Computed values

Compound	Case	Method	Remark	Lower bound on the base-10 logarithm of the uptake rate on Ru(0001) relative to SiO2 at 150 °C	Upper limit of the log10 uptake-rate ratio Ru(0001)/SiO2 at 150 °C
bare Ru(0001) versus amorphous SiO2 with 4.1 OH per nm²	initial uptake of (2,4-dimethylpentadienyl)(ethylcyclopentadienyl)ruthenium after the inhibitor aniline (100 Pa; a layer with a one-molecule gap in each cell wherever it stays), precursor at 10 Pa	transition-state theory on optB88-vdW//r²SCAN+rVV10 (no better than guessing on published processes)	r2SCAN+rVV10 missed its lab check on sticking probabilities; first steps on ideal surfaces, not a film's selectivity; one patch of a glass that a learned potential made; the limits are for a further step that takes 1 s or no time; the slab has a lower form; this approach missed its lab check on selectivity; uptake on Ru(0001) may be too high; uptake on SiO2 is rough	0.0	4.3